Simulation summary

B1 calcium selenide / r2SCAN+rVV10 / shear modulus μ: 37 GPa / Young's modulus E: 91 GPa
RbC4N5 (P2_1/c) / r²SCAN / formation energy per atom: 0.14 eV per atom